Simulation summary

Y3NiAl4 (Im-3m, no. 229) by DFT-PBEsol → atomic volume 21 Å³/atom
TaWSiC3 (P3m1, no. 156) by hybrid DFT (HSE06) → elastic tensor component C33 458.7 GPa, elastic tensor component C44 61.39 GPa, Voigt-Reuss-Hill Poisson ratio ν_VRH 0.317, v_L (polycrystal) 6.220 km s⁻¹, transverse acoustic velocity v_T in polycrystalline form 3.220 km s⁻¹, Debye characteristic temperature from elastic data 465.1 K